MgZnO2 (P3m1), +3% biaxial strain in the (0001) plane; rigid-ion Morse (force field) (remark: doubtful: it relaxed to a cell whose proportions differ from the given one's by over 8%); elastic strain energy -4.716 meV atom⁻¹; mean in-plane normal stress in the tension-positive convention -11.09 GPa
MnFe2Ni3 (Pmma), +1.5% uniaxial strain along [001]; PET-OMat-S (machine-learned potential); elastic strain energy 0.847 meV atom⁻¹; uniaxial stress (tension positive) 1.676 GPa
lacunar spinel Mo4GaSe8, +1.6% biaxial strain in the (001) plane, other dimensions held; DFT-PBEsol; elastic strain energy 5.748 meV atom⁻¹; mean in-plane normal stress in the tension-positive convention 2.992 GPa
wurtzite beryllia (P6_3mc), +2.4% biaxial strain in the (10-10) plane; Tersoff (force field); elastic strain energy 13.15 meV atom⁻¹; mean in-plane normal stress in the tension-positive convention 11.41 GPa
Bi2Te2Se (R-3m), -3% biaxial strain in the (0001) plane; GFN1-xTB (tight binding); elastic strain energy 8.146 meV atom⁻¹; mean in-plane normal stress in the tension-positive convention -1.552 GPa
LiScS2 (R-3m), -3% biaxial strain in the (0001) plane, other dimensions held; PBE+D3(BJ)-ATM; elastic strain energy 18.18 meV atom⁻¹; mean in-plane normal stress in the tension-positive convention -6.034 GPa
praseodymium cuprate (I4/mmm), -3% uniaxial strain along [100], other dimensions held; DFT-PBEsol (remark: doubtful: the reference from which the result counts may be unsound); elastic strain energy 9.877 meV atom⁻¹
In2GaAlO6 (P-6m2), -4.5% biaxial strain in the (0001) plane; DFT-PBE; elastic strain energy 51.95 meV atom⁻¹; mean in-plane normal stress in the tension-positive convention -17.11 GPa